## bond-breaking step that turns adsorbed Hf(NH3)Br2 into adsorbed Hf(NH2)Br2 plus hydrogen adatom on Hf/N-terminated HfN(100)
rev-vdW-DF2 results
remark: this method puts whole depositions too far uphill
ΔE_rxn (species adsorbed separately): -1.03 eV

## amorphous Ga-Zn oxide (Ga:Zn = 5:1), Ga atom (neighbours O at 1.87, 1.92, 1.96 and 1.97 Å; H at 1.69 Å; nearest metal Zn at 2.77 Å; 1.69 Å from the defect) at an O vacancy holding two H (charge 0; as two H on metals; the missing O was bonded to 3 Ga; nearest metals Ga at 1.8 Å, Ga at 2.1 Å, Ga at 2.2 Å, Ga at 3.1 Å and Zn at 3.4 Å)
r2SCAN meta-GGA results
remark: not checked against measurements; a learned potential made the glass; with the core hole its sign may differ
initial-state Ga 1s core-level binding energy shift relative to the Ga average in the defect-free film: 0.15 eV
initial-state chemical shift of the Ga 1s XPS binding energy from the same atom's defect-free value: 0.11 eV